Mo4Re (space group C2/m, monoclinic), biaxially strained by +0.5% in the (001) plane by DFT-PBEsol -> DOS near EF (about ±0.2 eV) 0.828 states/eV per atom, average of the two in-plane principal stresses (tension taken as positive) 2.178 GPa